With r²SCAN, we obtain for interstitial nitrogen (N_i) in monoclinic hafnium oxide (net spin 1 μB at charge 0 and 0 μB at charge -1) (remark: the host also self-traps holes; such barriers missed their lab check, and real ones can be far lower) an activation barrier for capture of a hole at charge -1, Marcus model of 0.02 eV. Calculations on a scandium substitutional (ScSi) in diamond cubic silicon (net spin 0 μB at charge +1 and 1 μB at charge 0, in a metastable form at charge +1) with r²SCAN (remark: one charge would lose its carrier to a band; other motions may carry the capture; such barriers missed their lab check, and real ones can be far lower) yield a non-radiative electron-capture barrier by Marcus theory, starting from charge state +1 of 0.98 eV.